TiTaC2 (space group Pmmn, no. 59), Hf-on-Ti substitution, 1 out of 8
functional: r2SCAN
a-axis length: 3.128 Å
b-axis lattice constant: 4.419 Å
cell length c: 6.247 Å
average bond length at the dopant site (6 nearest neighbors): 2.243 Å
lattice volume change on a per-atom basis: 1.349 %

ZnTe (zinc telluride) (space group F-43m, no. 216), P-on-Te substitution, 1 out of 16
functional: PET-OMat-S+D3(BJ) (machine-learned potential)
substitution energy: 0.59 eV